DFT results

Nb7Fe6 (space group R-3m) was studied in DFT (PBEsol), where its lowest optical phonon frequency at Γ (imaginary shown as negative) equals 81.73 1/cm.

EuCo2Si2 (space group I4/mmm) was studied in r2SCAN meta-GGA, where its bulk modulus B equals 113 GPa.

Within PBEsol+SOC, a (1 0 0) slab of MnFeAl (space group P4/nmm) (thickness t = 4.2 Å) is found to have a surface energy σ of 2.68 J m-2.

A neutral vacant Ru site (VRu) in RuRh3Al4 (space group Pmmm) (relative to the pure elements, supercell of 32 atoms) was studied in rev-vdW-DF2 (remark: doubtful: it includes the strain energy of another functional's geometry), where its formation energy equals 1.92 eV.

The (110) surface of TiAuZn2 (space group F-43m) (11.0 Å film) was studied in DFT (PBEsol), where its surface energy σ equals 1.42 J m-2.

Within r2SCAN meta-GGA, Ir incorporated on the Pt sublattice (IrPt) in B20 PtAl (site fraction 1/16) is found to have an electronic density of states near the Fermi level (within about 0.4 eV) of 0.276 states/eV per atom.

A (1 1 0) slab of CaIrO3-type magnesium metasilicate (thickness t = 10.3 Å) was studied in HSE06 hybrid DFT, where its electron affinity (EA) equals 1.96 eV.

A (0 1 0) slab of tantalum diarsenide (TaAs2) (space group C2/m) (thickness t = 6.7 Å) was studied in DFT (PBEsol), where its surface energy σ equals 1.86 J m-2.

Sc2SbBi (space group Pbcm) was studied in DFT (PBEsol), where its heat of formation equals -0.86 eV atom⁻¹.

Within DFT (PBEsol), a neutral Mo vacancy in Ta2MoN3 (space group P-6m2) (24-atom cell) is found to have an electronic density of states near the Fermi level (within about 0.4 eV) of 0.318 states/eV per atom.

Within DFT (PBEsol), Bi incorporated on the Se sublattice (BiSe) in BaTeSe2 (space group P4mm) (with 12.5% bismuth) (remark: doubtful) is found to have an electronic density of states near the Fermi level (within about 0.4 eV) of 0.295 states/eV per atom.

The (110) surface of Heusler TiCo2Al (space group Fm-3m) (8.1 Å film) was studied in r2SCAN meta-GGA, where its mean distance to the closest neighbouring atom equals 2.453 Å, its slab thickness between the outermost nuclei equals 6.169 Å and its shortest nearest-neighbor distance equals 2.428 Å.

A 2D slab of PoHgSe2 (space group C2/m) (4 monolayers) was studied in MGGAC, where its valence band maximum below the vacuum level equals 5.45 eV.

Within HSE06 hybrid DFT, a (11-20) slab of K6AsBi (space group P-6m2) (thickness t = 5.9 Å) is found to have a theoretical direct gap Eg,dir of 0.393 eV.

Within r2SCAN meta-GGA, Zr2PtPdCu2In2 (space group P-4m2) is found to have an electronic density of states near the Fermi level (within about 0.4 eV) of 0.391 states/eV per atom.

Hf substituting for Ti (site 1 of 2) in TiGeO4 (space group Pmmm) (1 in 8) was studied in r2SCAN+rVV10+SOC, where its theoretical max. energy gap near EF equals 1.894 eV and its theoretical occupied-unoccupied gap equals 1.894 eV.